Calculated properties

According to vdW-DF3-opt2, WMo₃S₆Te₂ (P6̄m2) has a calculated highest occupied to lowest unoccupied eigenvalue gap of 0.000 eV.

According to BEEF-vdW, AlSn₅Ge₈Te₁₄ (Cm) (distant dopant pair) has a calculated highest occupied to lowest unoccupied eigenvalue gap of 0.000 eV.

At the r2SCAN meta-GGA level, gold incorporated on the indium sublattice (Au_In) in rh-diindium trioxide (1 out of 12) shows a calculated highest occupied to lowest unoccupied eigenvalue gap of 0.569 eV.

At the DFT (PBEsol) level, selenium incorporated on the bromine sublattice (Se_Br) in K₂PtBr₄ (potassium bromoplatinite) (P4/mmm) (1 out of 16) shows a calculated highest occupied to lowest unoccupied eigenvalue gap of 0.149 eV.

According to r2SCAN+rVV10, titanium incorporated on the silver sublattice (Ti_Ag) in chalcopyrite silver indium ditelluride (1 out of 8) (remark: doubtful: the moment doesn't fit the electron count, so bands are partly filled on this k-mesh) has a calculated highest occupied to lowest unoccupied eigenvalue gap of 0.000 eV.

At the GW (G0W0@r2SCAN) level, WCl3Br (C2/m) shows a calculated highest occupied to lowest unoccupied eigenvalue gap of 1.388 eV.

According to HSEsol, zinc incorporated on the magnesium sublattice (Zn_Mg) in CaMgP (I4/mmm) (1 out of 10) has a calculated highest occupied to lowest unoccupied eigenvalue gap of 0.056 eV.

At the r2SCAN+SOC level, ZrTi₂H₄ (Fd3̄m) shows a calculated highest occupied to lowest unoccupied eigenvalue gap of 0.000 eV.

At the SOGGA level, Ge substituting for As (next to 3 Au and 6 Ca) in CaAuAs (P31m) (1 in 9) shows a calculated highest occupied to lowest unoccupied eigenvalue gap of 0.000 eV.

According to B3LYP, Ni substituting for Ca in CaF2 (Fm-3m) (1 in 8) has a calculated highest occupied to lowest unoccupied eigenvalue gap of 3.927 eV, a M_tot per cell of 2 Bohr magnetons and a max. atomic spin moment ms of 1.836 Bohr magnetons.

According to r2SCAN meta-GGA, a neutral Al vacancy (site 2 of 3) in GaAl3N4 (Cc) (32-atom cell) (remark: doubtful) has a calculated highest occupied to lowest unoccupied eigenvalue gap of 0.584 eV.

According to optB88-vdW, tantalum incorporated on the molybdenum sublattice (Ta_Mo) in Mo₃Te₄ (R3̄) (1 out of 12) has a calculated highest occupied to lowest unoccupied eigenvalue gap of 0.000 eV.

According to DFT (PBEsol), Ti substituting for Cu in wurtzite-stannite Cu2ZnGeS4 (Pmn21) (1 in 8) has a calculated highest occupied to lowest unoccupied eigenvalue gap of 0.055 eV.

According to HSE06 hybrid DFT, antimony incorporated on the tellurium sublattice (Sb_Te) (site 1 of 2) in Li₂In₂STe₃ (C2) (1 out of 12) has a calculated highest occupied to lowest unoccupied eigenvalue gap of 1.067 eV, a M_tot per cell of 1 Bohr magnetons and a max. atomic spin moment ms of 0.408 Bohr magnetons.

According to HSE06 hybrid DFT, a neutral As vacancy in Ba2Ag2AsSb (P-6m2) (24-atom cell) has a calculated highest occupied to lowest unoccupied eigenvalue gap of 0.000 eV.

At the HSE06 hybrid DFT level, a neutral palladium-site vacancy (V_Pd) in LiLuPdGe (F4̄3m) (supercell of 32 atoms) shows a calculated highest occupied to lowest unoccupied eigenvalue gap of 0.171 eV.